Calculated properties

C8H14Cl5InN6O3 (space group P-1) by r2SCAN+rVV10 → distance to the convex hull 85 meV per atom, E_coh 4.40 eV atom⁻¹, calculated density 2.14 g/cc
EuPdCuP2 (space group I-4m2) by r2SCAN meta-GGA → first-neighbor distance r(P–P) 2.27 Å, closest Cu–P contact distance 2.44 Å, closest Pd–P contact distance 2.44 Å, closest Eu–P contact distance 3.10 Å
Rb2NbI2Cl4 (space group Fmmm) by r2SCAN+rVV10 → conduction-band density-of-states effective mass 2.3 mₑ, conduction-band effective DOS at 300 K 9e+19 cm^-3, E(next same-spin CB) − E(lowest CB) 0.27 eV, hole eff. mass 14 mₑ, valence-band density-of-states effective mass 11 mₑ, VB effective density of states at 300 K 9.1e+20 cm^-3
Zr3Co (space group I-42m) by r2SCAN meta-GGA → Fermi-level DOS projected onto Zr 4d orbitals (per eV per Zr atom) 1.00, Fermi-level DOS projected onto Co 3d orbitals (per eV per Co atom) 0.66